DFT results

At the DFT (r2SCAN) level, calcium tetraboride in No. 62 shows a bulk modulus of 153 GPa.